Calculated properties

DFT-LDA predicts that Nb3TiGe2Sn2 [P3m1] has a cell volume per atom of 18.9 A^3/atom.